VTiO₄ (P4̄2₁m), (100) surface plane, d_slab = 4.6 Å / WC / net magnetic moment 0.2 μB/atom